{"compound": "AgTe₂I", "space_group": "P2₁", "method": "r²SCAN+rVV10", "atomic volume [Å³ per atom]": 33.9}
{"compound": "Lu₂Ni₄InBi", "space_group": "P4/mmm", "method": "r2SCAN meta-GGA", "atomic volume [Å³ per atom]": 16.5}
{"compound": "MoTeSe", "space_group": "P-6m2", "method": "r²SCAN+rVV10", "atomic volume [Å³ per atom]": 23.0}
{"compound": "Ba₅O₃I₄", "space_group": "Imm2", "method": "r²SCAN+rVV10", "atomic volume [Å³ per atom]": 33.7}
{"compound": "Cs₂Tl₃Mg₂F₉", "space_group": "I4/mmm", "method": "r²SCAN+rVV10", "atomic volume [Å³ per atom]": 17.6}
{"compound": "Ba₂NBr", "space_group": "P3̄m1", "method": "r²SCAN+rVV10", "atomic volume [Å³ per atom]": 28.0}
{"compound": "BaCu₂TiS₄", "space_group": "Pma2", "method": "GGA-PBE", "atomic volume [Å³ per atom]": 24.3}
{"compound": "Cs₃Ba₆Ge₂Cl₇", "space_group": "P3̄1m", "method": "r2SCAN meta-GGA", "atomic volume [Å³ per atom]": 38.9}